First-principles data

crystal, case, method, remark, ω_harm [cm^-1]
a-SiO2 with 4.1 surface OH sites per nm², "band of the Si-O stretch of OH bonded to Si (mixed with the bend of OH bonded to Si; motion of the slab's own bonds; the highest in wavenumber of 3 such; one mode per cell) at the reacting site before the step O-H* + O-SiMe2(NMe2)* → (O)2SiMe2* + HNMe2 (earlier: SiMe2(NMe2)2 binds at O-H and loses NMe2 as HNMe2), cell area 1.5 nm²", PBEsol, "such values missed their lab check in r2SCAN+rVV10; one small patch, and a learned potential made the glass", 1054